DFT results

We ran DFT-PBEsol on BaMg₂Zn (R3m) and found that its formation energy is 0.0 eV per atom. When Ti₅TaN₆ (P3̄m1) is calculated with AM05 (remark: doubtful: it includes the strain energy of another functional's geometry), the formation energy is -1.9 eV per atom. When InAl₄NAs₄ (Imm2) is calculated with r2SCAN+SOC, the formation energy is -0.5 eV per atom. We ran HSE06+D3(BJ) on TaWSe₃Te (P3m1) and found that its formation energy is -0.6 eV per atom. When NaKF₂ (R3̄m) is calculated with DFT (r2SCAN), the formation energy is -2.9 eV per atom. We ran hybrid DFT (HSE06) on ScInN₂ (P4mm) and found that its formation energy is -0.9 eV per atom. We ran hybrid DFT (HSE06) on CaMg₂Ga₄ (I4/mmm) and found that its formation energy is -0.2 eV per atom. When antifluorite Rh₂As is calculated with DFT (r2SCAN), the formation energy is -0.5 eV per atom. We ran PBEsol+D3 on InAlB₂Sb₄ (Pmm2) (remark: doubtful: it includes the strain energy of another functional's geometry) and found that its formation energy is 0.3 eV per atom. We ran hybrid DFT (HSE06) on Au2Cu2TiS4 (I-42m) and found that its formation energy is -0.5 eV per atom. When Y₃AlN₄ (R3m) is calculated with DFT (r2SCAN), the formation energy is -1.5 eV per atom. When AgAlF6 (R-3) is calculated with DFT (r2SCAN), the formation energy is -2.4 eV per atom. When La₂CoCuC (P4/mmm) is calculated with optB88-vdW (remark: doubtful: it includes the strain energy of another functional's geometry), the formation energy is -0.3 eV per atom. We ran PET-OMAD-S (machine-learned potential) on BaPdGaSi₂ (I4mm) and found that its formation energy is -0.6 eV per atom. We ran vdW-DF2 on RbKPdCl₄ (Pmmm) and found that its formation energy is -1.6 eV per atom. When In2Ge2O7 (Fd-3m) is calculated with WC (remark: doubtful: it includes the strain energy of another functional's geometry), the formation energy is -1.7 eV per atom.